DFT results

cubic intermetallic Hf6Rh7Al16 (Fm-3m, No. 225) by r2SCAN meta-GGA (remark: metallic, and in good metals electrons carry most of the heat) -> bulk over shear modulus 2.07, longitudinal sound speed 5.66 km/s, transverse sound speed 3.07 km/s, mean sound speed 3.42 km/s, Debye temperature 407 K, minimum lattice thermal conductivity 1.0 W/(m K)